Simulation summary

Y2Co4GaGe3 (space group P-4m2) was studied in r2SCAN, where its resistivity times mean free path along worst axis equals 28.8 ×10⁻¹⁶ Ω m².
Sc3BC3 (space group Cmcm) was studied in r2SCAN, where its resistivity times mean free path along worst axis equals 49.9 ×10⁻¹⁶ Ω m².
NiPdPtAl (space group I-4m2) was studied in r2SCAN, where its resistivity times mean free path along worst axis equals 15.0 ×10⁻¹⁶ Ω m² and its spin polarisation of current equals 63 %.
Within r2SCAN, RuGe2 (space group C2/m) is found to have a resistivity times mean free path along worst axis of 141 ×10⁻¹⁶ Ω m².
ScZr2Ru3 (space group P4/mmm) was studied in r2SCAN, where its resistivity times mean free path along worst axis equals 15.8 ×10⁻¹⁶ Ω m².
Within r2SCAN, Ca2LaAg (space group P4mm) is found to have a resistivity times mean free path along worst axis of 44.9 ×10⁻¹⁶ Ω m² and a spin polarisation of current of -3 %.
MnAu4 (space group I4/m) was studied in r2SCAN, where its resistivity times mean free path along worst axis equals 11.5 ×10⁻¹⁶ Ω m² and its spin polarisation of current equals 41 %.
Ba2AuBi3 (space group Pmm2) was studied in r2SCAN+rVV10, where its resistivity times mean free path along worst axis equals 55.9 ×10⁻¹⁶ Ω m².
Within r2SCAN, NiRu3Sb8 (space group P2/m) is found to have a resistivity times mean free path along worst axis of 90.6 ×10⁻¹⁶ Ω m² and a spin polarisation of current of 38 %.
Au2InSb (space group Pm) was studied in r2SCAN, where its resistivity times mean free path along worst axis equals 12.8 ×10⁻¹⁶ Ω m².
Mg3CrHf2N6 (space group C2/m) was studied in r2SCAN, where its resistivity times mean free path along worst axis equals 211 ×10⁻¹⁶ Ω m² and its spin polarisation of current equals 100 %.
Within r2SCAN, Ti5PtSb2 (space group I4/mcm) is found to have a resistivity times mean free path along worst axis of 33.0 ×10⁻¹⁶ Ω m² and a spin polarisation of current of 4 %.
Pd4PtAu3 (space group I4/mmm) was studied in r2SCAN, where its resistivity times mean free path along worst axis equals 12.4 ×10⁻¹⁶ Ω m² and its spin polarisation of current equals 20 %.
Within r2SCAN, Sc4Ir5Zn (space group P4/mmm) is found to have a resistivity times mean free path along worst axis of 18.4 ×10⁻¹⁶ Ω m².
Ce5N4F (space group C2/m) was studied in r2SCAN, where its resistivity times mean free path along worst axis equals 33.9 ×10⁻¹⁶ Ω m².
Y2SnGe (space group P2_1/m) was studied in r2SCAN, where its resistivity times mean free path along worst axis equals 82.0 ×10⁻¹⁶ Ω m².